DFT results

tetragonal MgHg2Cd2Se5 in I-4m2, electrons | r2SCAN + SOC (remark: The undoped crystal's own electrons and holes change the coefficient by 10 μV/K or more up to 10¹⁸ per cm³ at 900 K, and the second set's often at heavier doping and lower temperature too. Those values hang on the gap, and on giving electrons and holes the same relaxation time. r2SCAN usually makes a gap too narrow. HSE06 gives these bands a gap of 0.86 eV) | Seebeck coefficient at 900 K (doping 1e+18 per cm³) -232 μV/K | Seebeck coefficient at 900 K (doping 1e+19 per cm³) -158 μV/K | Seebeck coefficient at 900 K (doping 1e+20 per cm³) -56 μV/K
trigonal elemental sulfur in P3_221, holes | HSE06 + SOC | Seebeck coefficient at 900 K (doping 1e+18 per cm³) 764 μV/K | Seebeck coefficient at 900 K (doping 1e+19 per cm³) 565 μV/K | Seebeck coefficient at 900 K (doping 1e+20 per cm³) 368 μV/K | Seebeck coefficient at 900 K (doping 1e+21 per cm³) 178 μV/K
Bi3AsS3 in P21/m, holes | r2SCAN + SOC (remark: The undoped crystal's own electrons and holes change the coefficient by 10 μV/K or more up to 10¹⁹ per cm³ at 300 K, up to 10²⁰ at 600 K and up to 10²⁰ at 900 K, and the second set's often at heavier doping and lower temperature too. Those values hang on the gap, and on giving electrons and holes the same relaxation time. r2SCAN usually makes a gap too narrow. HSE06 gives these bands a gap of 0.05 eV) | Seebeck coefficient at 900 K (doping 1e+18 per cm³) 7 μV/K | Seebeck coefficient at 900 K (doping 1e+19 per cm³) 27 μV/K | Seebeck coefficient at 900 K (doping 1e+20 per cm³) 143 μV/K | Seebeck coefficient at 900 K (doping 1e+21 per cm³) 100 μV/K
rock-salt indium mononitride in Fm-3m, holes | r2SCAN + SOC (remark: The undoped crystal's own electrons and holes change the coefficient by 10 μV/K or more up to 10¹⁹ per cm³ at 600 K and up to 10²⁰ at 900 K, and the second set's often at heavier doping and lower temperature too. Those values, of which some even have their sign reversed, hang on the gap, and on giving electrons and holes the same relaxation time. r2SCAN usually makes a gap too narrow. HSE06 gives these bands a gap of 0.96 eV) | Seebeck coefficient at 900 K (doping 1e+18 per cm³) -33 μV/K | Seebeck coefficient at 900 K (doping 1e+19 per cm³) 144 μV/K | Seebeck coefficient at 900 K (doping 1e+20 per cm³) 444 μV/K | Seebeck coefficient at 900 K (doping 1e+21 per cm³) 269 μV/K
CsCl-type ruthenium monosilicide, holes | r2SCAN + SOC (remark: The undoped crystal's own electrons and holes change the coefficient by 10 μV/K or more up to 10²⁰ per cm³ at 300 K, up to 10²¹ at 600 K and up to 10²¹ at 900 K, and the second set's often at heavier doping and lower temperature too. Those values, of which some even have their sign reversed, hang on the overlap, and on giving electrons and holes the same relaxation time. HSE06 gives these bands no gap) | Seebeck coefficient at 900 K (doping 1e+18 per cm³) -9 μV/K | Seebeck coefficient at 900 K (doping 1e+19 per cm³) -9 μV/K | Seebeck coefficient at 900 K (doping 1e+20 per cm³) -8 μV/K | Seebeck coefficient at 900 K (doping 1e+21 per cm³) 0 μV/K
orthorhombic CaGa2Se2S2 in Cccm, holes | HSE06 + SOC | Seebeck coefficient at 900 K (doping 1e+18 per cm³) 679 μV/K | Seebeck coefficient at 900 K (doping 1e+19 per cm³) 481 μV/K | Seebeck coefficient at 900 K (doping 1e+20 per cm³) 286 μV/K | Seebeck coefficient at 900 K (doping 1e+21 per cm³) 118 μV/K
monoclinic Bi2Si2O7 in C2/m, electrons | r2SCAN + SOC | Seebeck coefficient at 900 K (doping 1e+18 per cm³) -620 μV/K | Seebeck coefficient at 900 K (doping 1e+19 per cm³) -422 μV/K | Seebeck coefficient at 900 K (doping 1e+20 per cm³) -231 μV/K | Seebeck coefficient at 900 K (doping 1e+21 per cm³) -81 μV/K
tetragonal RuGa3 in P4_2/mnm, holes | r2SCAN + SOC (remark: The undoped crystal's own electrons and holes change the coefficient by 10 μV/K or more up to 10¹⁸ per cm³ at 600 K and up to 10¹⁹ at 900 K, and the second set's often at heavier doping and lower temperature too. Those values hang on the gap, and on giving electrons and holes the same relaxation time. HSE06 gives these bands a gap of 0.80 eV) | Seebeck coefficient at 900 K (doping 1e+18 per cm³) 255 μV/K | Seebeck coefficient at 900 K (doping 1e+19 per cm³) 350 μV/K | Seebeck coefficient at 900 K (doping 1e+20 per cm³) 272 μV/K | Seebeck coefficient at 900 K (doping 1e+21 per cm³) 130 μV/K
tetragonal BaSrOTe in P4/nmm, electrons | HSE06 + SOC | Seebeck coefficient at 900 K (doping 1e+18 per cm³) -529 μV/K | Seebeck coefficient at 900 K (doping 1e+19 per cm³) -333 μV/K | Seebeck coefficient at 900 K (doping 1e+20 per cm³) -150 μV/K
tetragonal bismuth oxysulphide in I4/mmm, holes | HSE06 + SOC | Seebeck coefficient at 900 K (doping 1e+18 per cm³) 829 μV/K | Seebeck coefficient at 900 K (doping 1e+19 per cm³) 656 μV/K | Seebeck coefficient at 900 K (doping 1e+20 per cm³) 458 μV/K | Seebeck coefficient at 900 K (doping 1e+21 per cm³) 257 μV/K
ilmenite silver metaantimonate, holes | r2SCAN + SOC (remark: The undoped crystal's own electrons and holes change the coefficient by 10 μV/K or more up to 10¹⁹ per cm³ at 600 K and up to 10²⁰ at 900 K, and the second set's often at heavier doping and lower temperature too. Those values, of which some even have their sign reversed, hang on the gap, and on giving electrons and holes the same relaxation time. r2SCAN usually makes a gap too narrow. HSE06 gives these bands a gap of 1.79 eV) | Seebeck coefficient at 900 K (doping 1e+18 per cm³) -269 μV/K | Seebeck coefficient at 900 K (doping 1e+19 per cm³) -92 μV/K | Seebeck coefficient at 900 K (doping 1e+20 per cm³) 420 μV/K | Seebeck coefficient at 900 K (doping 1e+21 per cm³) 252 μV/K
chalcopyrite BeGeP2, holes | HSE06 + SOC | Seebeck coefficient at 900 K (doping 1e+18 per cm³) 666 μV/K | Seebeck coefficient at 900 K (doping 1e+19 per cm³) 468 μV/K | Seebeck coefficient at 900 K (doping 1e+20 per cm³) 275 μV/K | Seebeck coefficient at 900 K (doping 1e+21 per cm³) 107 μV/K
orthorhombic Y3InO6 in Cmc2_1, electrons | r2SCAN + SOC | Seebeck coefficient at 900 K (doping 1e+18 per cm³) -549 μV/K | Seebeck coefficient at 900 K (doping 1e+19 per cm³) -352 μV/K | Seebeck coefficient at 900 K (doping 1e+20 per cm³) -169 μV/K
In(TeO3)Cl in P21/c, holes | HSE06 + SOC | Seebeck coefficient at 900 K (doping 1e+18 per cm³) 812 μV/K | Seebeck coefficient at 900 K (doping 1e+19 per cm³) 614 μV/K | Seebeck coefficient at 900 K (doping 1e+20 per cm³) 416 μV/K | Seebeck coefficient at 900 K (doping 1e+21 per cm³) 224 μV/K
tetragonal NaMgSb in P4/nmm, holes | r2SCAN + SOC | Seebeck coefficient at 900 K (doping 1e+18 per cm³) 691 μV/K | Seebeck coefficient at 900 K (doping 1e+19 per cm³) 497 μV/K | Seebeck coefficient at 900 K (doping 1e+20 per cm³) 306 μV/K | Seebeck coefficient at 900 K (doping 1e+21 per cm³) 136 μV/K
cubic Mg6ZrS8 in Fm-3m, electrons | r2SCAN + SOC | Seebeck coefficient at 900 K (doping 1e+18 per cm³) -770 μV/K | Seebeck coefficient at 900 K (doping 1e+19 per cm³) -572 μV/K | Seebeck coefficient at 900 K (doping 1e+20 per cm³) -374 μV/K | Seebeck coefficient at 900 K (doping 1e+21 per cm³) -178 μV/K
Ag2SiTe3 in Cmc21, holes | r2SCAN + SOC (remark: The undoped crystal's own electrons and holes change the coefficient by 10 μV/K or more up to 10¹⁹ per cm³ at 900 K, and the second set's often at heavier doping and lower temperature too. Those values hang on the gap, and on giving electrons and holes the same relaxation time. r2SCAN usually makes a gap too narrow. HSE06 gives these bands a gap of 1.12 eV) | Seebeck coefficient at 900 K (doping 1e+18 per cm³) 243 μV/K | Seebeck coefficient at 900 K (doping 1e+19 per cm³) 448 μV/K | Seebeck coefficient at 900 K (doping 1e+20 per cm³) 273 μV/K | Seebeck coefficient at 900 K (doping 1e+21 per cm³) 105 μV/K
cubic antiperovskite copper palladium nitride, electrons | r2SCAN + SOC (remark: The undoped crystal's own electrons and holes change the coefficient by 10 μV/K or more up to 10²⁰ per cm³ at 300 K, up to 10²¹ at 600 K and up to 10²¹ at 900 K, and the second set's often at heavier doping and lower temperature too. Those values, of which some even have their sign reversed, hang on the overlap, and on giving electrons and holes the same relaxation time. r2SCAN can close a real gap. HSE06 gives these bands no gap) | Seebeck coefficient at 900 K (doping 1e+18 per cm³) -20 μV/K | Seebeck coefficient at 900 K (doping 1e+19 per cm³) -22 μV/K | Seebeck coefficient at 900 K (doping 1e+20 per cm³) -32 μV/K | Seebeck coefficient at 900 K (doping 1e+21 per cm³) -93 μV/K
orthorhombic Ag2BO2F in Cmcm, electrons | HSE06 + SOC | Seebeck coefficient at 900 K (doping 1e+18 per cm³) -606 μV/K | Seebeck coefficient at 900 K (doping 1e+19 per cm³) -409 μV/K | Seebeck coefficient at 900 K (doping 1e+20 per cm³) -218 μV/K | Seebeck coefficient at 900 K (doping 1e+21 per cm³) -72 μV/K
tetragonal MgHgSi2As4 in I-4, holes | r2SCAN + SOC (remark: The undoped crystal's own electrons and holes change the coefficient by 10 μV/K or more up to 10¹⁸ per cm³ at 900 K, and the second set's often at heavier doping and lower temperature too. Those values hang on the gap, and on giving electrons and holes the same relaxation time. r2SCAN usually makes a gap too narrow. HSE06 gives these bands a gap of 1.46 eV) | Seebeck coefficient at 900 K (doping 1e+18 per cm³) 710 μV/K | Seebeck coefficient at 900 K (doping 1e+19 per cm³) 528 μV/K | Seebeck coefficient at 900 K (doping 1e+20 per cm³) 335 μV/K | Seebeck coefficient at 900 K (doping 1e+21 per cm³) 159 μV/K
orthorhombic indium titanate in Pnma, holes | HSE06 + SOC (remark: The holes are so heavy that they may hop rather than move in bands, which the calculation assumes) | Seebeck coefficient at 900 K (doping 1e+18 per cm³) 897 μV/K | Seebeck coefficient at 900 K (doping 1e+19 per cm³) 699 μV/K | Seebeck coefficient at 900 K (doping 1e+20 per cm³) 501 μV/K | Seebeck coefficient at 900 K (doping 1e+21 per cm³) 304 μV/K
cubic YRh3C in Pm-3m, electrons | r2SCAN + SOC (remark: The undoped crystal's own electrons and holes change the coefficient by 10 μV/K or more up to 10²¹ per cm³ at 300 K, up to 10²¹ at 600 K and up to 10²¹ at 900 K, and the second set's often at heavier doping and lower temperature too. Those values hang on the overlap, and on giving electrons and holes the same relaxation time. r2SCAN can close a real gap. HSE06 gives these bands no gap) | Seebeck coefficient at 900 K (doping 1e+18 per cm³) -5 μV/K | Seebeck coefficient at 900 K (doping 1e+19 per cm³) -5 μV/K | Seebeck coefficient at 900 K (doping 1e+20 per cm³) -8 μV/K | Seebeck coefficient at 900 K (doping 1e+21 per cm³) -28 μV/K
phase III disodium sulfate, holes | r2SCAN + SOC | Seebeck coefficient at 900 K (doping 1e+18 per cm³) 814 μV/K | Seebeck coefficient at 900 K (doping 1e+19 per cm³) 616 μV/K | Seebeck coefficient at 900 K (doping 1e+20 per cm³) 418 μV/K | Seebeck coefficient at 900 K (doping 1e+21 per cm³) 226 μV/K
LiYSe2 in R-3m, holes | r2SCAN + SOC | Seebeck coefficient at 900 K (doping 1e+18 per cm³) 675 μV/K | Seebeck coefficient at 900 K (doping 1e+19 per cm³) 477 μV/K | Seebeck coefficient at 900 K (doping 1e+20 per cm³) 284 μV/K | Seebeck coefficient at 900 K (doping 1e+21 per cm³) 119 μV/K